Computed values

revPBE predicts that Cr2HfAlN4 (P2/m) has a DOS near E$_F$ (about ±0.2 eV) of 0.191 states/eV per atom, a spin polarization near the Fermi level of -49.33 % and a largest single-site spin moment (m$_{max}$) of 2.546 Bohr magnetons.

r²SCAN gives C15 ZrV2 (Fd-3m) (-2.4% biaxial strain in the (001) plane) a DOS near E$_F$ (about ±0.2 eV) of 1.935 states/eV per atom, an energy relative to the unstrained structure of 0.513 meV atom⁻¹ and a mean biaxial stress (tension positive) of -1.071 GPa.

rSCAN gives hexagonal TaB$_2$ a DOS near E$_F$ (about ±0.2 eV) of 0.319 states/eV per atom and a mean carrier speed at the Fermi energy of 9.088 10⁵ m/s.

r²SCAN predicts that Pb3Si5 (Pmm2) has a DOS near E$_F$ (about ±0.2 eV) of 0.207 states/eV per atom.

PBEsol gives Hf$_2$VTiSi$_4$ (Pm) a DOS near E$_F$ (about ±0.2 eV) of 0.486 states/eV per atom.

vdW-DF-cx gives α-Ti (P63/mmc) a DOS near E$_F$ (about ±0.2 eV) of 1.104 states/eV per atom and a mean carrier speed at the Fermi energy of 2.748 10⁵ m/s.

PBE+D3 gives LuSi2 (P6/mmm) a DOS near E$_F$ (about ±0.2 eV) of 0.550 states/eV per atom and a mean carrier speed at the Fermi energy of 6.923 10⁵ m/s.

As measured, Au (Fm-3m) has a shear modulus of 27 GPa (approximate value), a Young's modulus of 80 GPa (fcc, 298 K), a C11 of 186 GPa (single crystal, 298 K, adiabatic) and a C12 of 162.98 GPa (single crystal, 296.5 K). PBE predicts that Au has a DOS near E$_F$ (about ±0.2 eV) of 0.292 states/eV per atom, a mean carrier speed at the Fermi energy of 13.27 10⁵ m/s, a Hill shear modulus of 18.49 GPa, a Young's modulus (Voigt–Reuss–Hill average) of 53.13 GPa, a stiffness matrix element C11 of 154.8 GPa and a stiffness matrix element C12 of 133.1 GPa.

r²SCAN gives MoZrV$_2$Si$_4$ (Pmm2) (on the lattice of HfZrV2Si4) a DOS near E$_F$ (about ±0.2 eV) of 0.625 states/eV per atom.

PBEsol predicts that NiAg (Cmmm) (remark: doubtful) has a DOS near E$_F$ (about ±0.2 eV) of 1.008 states/eV per atom and a spin polarization near the Fermi level of -39.29 %.

WC predicts that SnCdTeSe (P1) (on the lattice of SnGeTeSe) has a DOS near E$_F$ (about ±0.2 eV) of 0.222 states/eV per atom.

PBEsol gives Ti$_2$CoAl$_3$ (P4mm) (at 5 GPa) a DOS near E$_F$ (about ±0.2 eV) of 0.757 states/eV per atom.

PBEsol predicts that Au$_6$SnGe (Pmm2) (-1.6% biaxial strain in the (001) plane) has a DOS near E$_F$ (about ±0.2 eV) of 0.293 states/eV per atom and a mean biaxial stress (tension positive) of -1.538 GPa.

LDA gives LiBiSe$_3$ (R-3c) a DOS near E$_F$ (about ±0.2 eV) of 0.609 states/eV per atom.

LAK gives CoNiGeSi (P2$_1$) a DOS near E$_F$ (about ±0.2 eV) of 0.430 states/eV per atom.

TPSS gives Lu$_2$VCrO$_6$ (P4/mmm) a DOS near E$_F$ (about ±0.2 eV) of 0.285 states/eV per atom, a spin polarization near the Fermi level of 46.39 % and a largest single-site spin moment (m$_{max}$) of 2.584 Bohr magnetons.